Computed values

[r2SCAN+D3(BJ)] C18H8N4O2 (P21/c), at 4 GPa: calculated band gap = 1.2 eV
[vdW-DF3-opt1] Rh2NiCuAl4 (Amm2): calculated band gap = 0.0 eV